DFT results

r²SCAN gives the 119Sn Mössbauer spectrum of Li3SnSiO4(BO3) (#11) a chemical isomer shift of tin relative to SnO2 or CaSnO3 of 0.03 mm/s, a quadrupole splitting ΔEQ of Sn of -0.48 mm/s, a principal EFG component Vzz at the Sn site of 5.71 ×10²¹ V/m² and a (Vxx − Vyy)/Vzz at the Sn site of 0.27. r2SCAN+rVV10 gives the 119Sn Mössbauer spectrum of Cs3Sn2Br5Cl2 (#139) a chemical isomer shift of tin relative to SnO2 or CaSnO3 of 4.07 mm/s, a quadrupole splitting ΔEQ of Sn of 0.01 mm/s, a principal EFG component Vzz at the Sn site of -0.079 ×10²¹ V/m² and a (Vxx − Vyy)/Vzz at the Sn site of 0.00.